Calculated properties

We ran r2SCAN with HSE06's shift on amorphous La57Hf43 oxide (remark: a learned potential made the glass) and found that its computed Tauc-plot optical bandgap is 5.311 eV and its refractive index at 633 nm is 2.083.
We ran r2SCAN+rVV10 on amorphous Si–Al–O–N (29.9 at.% Si, 10 at.% Al, 30.6 at.% O and 29.4 at.% N) (remark: a learned potential made the glass; this method failed its lab check; its conductivities tend to be low) and found that its κ<sub>AF</sub> at 600 K is 1.50 W/mK.